amorphous InGaZnO4 (cooled at 270 K/ps), O atom (bonded to 1 In and 3 Zn; 2.65 Å from the defect) at interstitial H (charge +1; as a hydroxyl; nearest metals Zn at 2.4 Å, Zn at 2.5 Å, Ga at 2.6 Å, In at 2.8 Å and Zn at 2.8 Å) by r2SCAN (remark: not checked against measurements; a learned potential made the glass; includes a lasting rearrangement of the glass; without the cell's charged background, about 0.2 eV higher per unit of positive charge; with the core hole its sign may differ) => initial-state O 1s binding-energy shift (relative to its element's mean in the defect-free film) -0.30 eV, initial-state O 1s binding-energy shift (relative to the same atom without the defect) -0.01 eV